Calculated properties

Task: estimate the MS2 result for a Cd-on-In substitution (site 3 of 3) in In$_6$AsSb$_5$ (P$\bar{4}$m2, no. 115) (1/12 substitution) (remark: doubtful).
Answer: net spin moment of the cell 0.133 μB and largest spin moment on one atom 0.014 μB

Task: estimate the GGA-PBE result for a neutral H interstitial in GeSi$_{11}$ (C2, no. 5) (36 atoms per supercell) (remark: doubtful).
Answer: net spin moment of the cell 0.136 μB and largest spin moment on one atom 0.009 μB

Q: What does GGA-PBE give for a neutral H interstitial in rock-salt LiCl (Fm-3m) (32-atom cell)?
A: The net spin moment of the cell is 1 μB and the largest spin moment on one atom is 0.312 μB.

Task: estimate the r²SCAN result for N substituting for O (site 2 of 3) in MgZn2O3 (Cmc21) (16.7% N) (remark: doubtful).
Answer: net spin moment of the cell 1 μB and largest spin moment on one atom 0.537 μB

Q: What does GGA-PBEsol give for a F-on-O substitution (next to 1 Ge, 1 Mg and 2 Zn) in MgZnGeO$_4$ (Imma, no. 74) (1/16 substitution) (remark: doubtful)?
A: The net spin moment of the cell is 0.235 μB and the largest spin moment on one atom is 0.033 μB.

Task: estimate the TPSS result for a neutral vacant Al site (next to 4 As) in ordered AlP$_{0.25}$As$_{0.5}$Sb$_{0.25}$ (P3m1, no. 156) (32 atoms per supercell) (remark: doubtful).
Answer: net spin moment of the cell 0.924 μB

Task: estimate the PBE+D4 result for a N-on-O substitution in RbTlO (P4/nmm, no. 129) (1/8 substitution) (remark: doubtful).
Answer: net spin moment of the cell 1 μB

Task: estimate the DFT-LDA result for a neutral N vacancy (site 2 of 3) in GaAl5N6 (P31m) (36-atom cell).
Answer: net spin moment of the cell 1 μB and largest spin moment on one atom 0.331 μB

Q: What does WC give for a Cl-on-O substitution (site 1 of 4) in LaYTa$_2$O$_8$ (P2, no. 3) (dopant: Cl, 12.5%)?
A: The net spin moment of the cell is 1 μB and the largest spin moment on one atom is 0.577 μB.

Q: What does GGA-PBE give for Sn substituting for In in InVO4 (Cmcm) (16.7% Sn) (remark: doubtful)?
A: The net spin moment of the cell is 1 μB.

Q: What does GGA-PBE give for an In-on-Ca substitution in SrCa$_2$F$_6$ (I4/mmm, no. 139) (dopant: In, 25%) (remark: doubtful)?
A: The net spin moment of the cell is 0.375 μB and the largest spin moment on one atom is 0.110 μB.

Task: estimate the DFT-LDA result for a neutral Al vacancy in CdInAlO4 (R3m) (28-atom cell).
Answer: net spin moment of the cell 3 μB and largest spin moment on one atom 0.415 μB

Q: What does PBE+D3 give for a Se-on-P substitution in B3 aluminium phosphide (1/16 substitution) (remark: doubtful)?
A: The net spin moment of the cell is 0.075 μB and the largest spin moment on one atom is 0.001 μB.

Q: What does PBEsol+D3(BJ) give for an In-on-Ge substitution in phenacite-type germanium(IV) nitride (1/12 substitution) (remark: doubtful)?
A: The net spin moment of the cell is 0.002 μB and the largest spin moment on one atom is 0.000 μB.

Task: estimate the GGA-PBE result for a neutral vacant In site in ordered InSb$_{0.25}$P$_{0.75}$ (P$\bar{4}$3m, no. 215) (32 atoms per supercell) (remark: doubtful).
Answer: net spin moment of the cell 0.470 μB and largest spin moment on one atom 0.059 μB

Task: estimate the r²SCAN+rVV10 result for a Ge-on-Fe substitution (site 2 of 2) in SrFe$_2$P$_4$O$_{14}$ (P$\bar{1}$, no. 2) (1/4 substitution) (remark: not the ground state).
Answer: net spin moment of the cell 14 μB and largest spin moment on one atom 3.962 μB

Q: What does GGA-PBEsol give for a neutral vacant W site in tungsten(VI) oxide (P4/mmm, no. 123) (biaxially strained by -1% in the (001) plane, cell of 32 atoms) (remark: doubtful: the moment doesn't fit the electron count, so bands are partly filled on this k-mesh)?
A: The net spin moment of the cell is 5.781 μB and the largest spin moment on one atom is 0.974 μB.

Q: What does PBE+D4 give for a P-on-O substitution in aluminum oxide (R$\bar{3}$, no. 148) (1/24 substitution)?
A: The net spin moment of the cell is 1 μB and the largest spin moment on one atom is 0.750 μB.

Q: What does PBE+D3 give for an O-on-F substitution in alpha-calcium fluoride (1/32 substitution)?
A: The net spin moment of the cell is 1 μB and the largest spin moment on one atom is 0.799 μB.

Q: What does revPBE give for a neutral vacant Mn site in MnNiF$_4$ (Cmmm, no. 65) (24 atoms per supercell)?
A: The net spin moment of the cell is 5 μB and the largest spin moment on one atom is 4.416 μB.

Task: estimate the HSE06+D3(BJ) result for Ga substituting for Sn in SnSi3C4 (P-43m) (1 in 8) (remark: doubtful).
Answer: net spin moment of the cell 1 μB

Q: What does vdW-DF-C09 give for a neutral vacant N site (next to 3 Al and 1 Sc) in ordered Sc$_{0.25}$In$_{0.25}$Al$_{0.5}$N (P3m1, no. 156) (32 atoms per supercell) (remark: doubtful)?
A: The net spin moment of the cell is 0.114 μB and the largest spin moment on one atom is 0.033 μB.

Q: What does GGA-PBEsol give for a neutral As-on-Al antisite (next to 4 Sb) in In4Al4As3Sb5 (Cm) (48-atom cell) (remark: doubtful)?
A: The net spin moment of the cell is 0.264 μB and the largest spin moment on one atom is 0.018 μB.

Task: estimate the GGA-PBE result for a neutral vacant Ga site in InGaAlN$_3$ (P3m1, no. 156) (-1.5% biaxial epitaxial strain on (0001) (ordered-phase indexing), 24-atom simulation cell) (remark: doubtful: the moment doesn't fit the electron count, so bands are partly filled on this k-mesh).
Answer: net spin moment of the cell 1.427 μB and largest spin moment on one atom 0.411 μB